ScInAl4N6 (Cm), -3% biaxial strain in the (001) plane by CHGNet 0.3.0+D3(BJ) (machine-learned potential) => strain energy E_s 18.93 meV per atom, average in-plane normal stress (+ tensile, − compressive) -8.584 GPa
tetragonal Ag4PdNiSn2 (No. 115), +1.5% shear strain between [001] and [110] by SCAN (remark: doubtful: it includes the strain energy of another functional's geometry) => strain energy E_s 0.624 meV per atom
orthorhombic RuCu3Al8 (No. 21), +2% biaxial strain in the (010) plane by LDA => longest Ru–neighbour distance in the first coordination sphere 2.545 angstrom, out-of-plane strain normal to (010) -2.080 %
KAg2PS4 (I-42m) by LDA => formation energy from the elements -0.6 eV/atom
tetragonal Ca2NiIn2O6 (No. 139) by PBE+U => net magnetic moment μ 0.1 μB per atom
alpha-NaOH by HSE06@PBE => calculated minimum direct band gap 4.576 eV
cubic PdAu2Sn (No. 216) by PBE => density 13.82 g/cm^3, mean nearest-neighbour (NN) spacing 2.891 angstrom, a 6.676 angstrom, average Pd-site bond length (8 nearest neighbors) 2.891 angstrom
orthorhombic TaNi3 (No. 59), -3.6% uniaxial strain along [010] by PBEsol => average DOS within approximately ±0.2 eV of the Fermi level 0.601 states/eV per atom
monoclinic VSnS4 (No. 10), -1.6% uniaxial strain along [001] by r²SCAN => net magnetic moment μ 0.2 μB per atom
BaTaO3 (Pm-3m) by PBE => longitudinal wave speed c_L in a polycrystal 5.925 km/s, S-wave velocity of the polycrystalline material 3.326 km/s, θ_D from the mean sound velocity 457.9 K
trigonal ordered CdSe0.625Te0.375 (No. 156), -2% biaxial strain in the (0001) plane by PBE (remark: doubtful: the gap is so narrow that the bands may be crossed or inverted) => calculated minimum direct band gap 0.116 eV
trigonal GeCSi2O8 (No. 143), at 5 GPa by PBE => relative volume variation -6.724 %
LuNiAl4 (Cmcm) by PBE => a 4.027 angstrom, b 15.15 angstrom, cell length c 6.638 angstrom
cubic Ba2CaIrO6 (No. 225), +1.6% uniaxial strain along [001] by r²SCAN (remark: not the ground state) => calculated band gap 0.0 eV
monoclinic ZrTi2VO8 (No. 8) by r²SCAN => density 4.026 g/cm^3, mean nearest-neighbour (NN) spacing 1.863 angstrom, a 12.48 angstrom, b 3.803 angstrom, cell length c 6.652 angstrom, ∠(a, c) of the conventional cell 107.0 deg
orthorhombic LaZrNO2 (No. 51) by RPBE (remark: doubtful) => directionally averaged hole effective mass (harmonic mean) 0.634 m_e